Computed values

tantalum disulphide, 2D form, ε$_{biax}$ = +1% in plane by SevenNet-0 (machine-learned potential) -> total energy per atom referenced to zero strain 1.769 meV atom⁻¹, average in-plane stress (tensile positive) 0.836 N/m